First-principles data

Crystal, Symmetry, Functional, Remark, Energy relative to the rutile structure [meV/atom]
fluorite-type SiO2, Fm-3m, rSCAN, doubtful: it includes the strain energy of another functional's geometry, 1166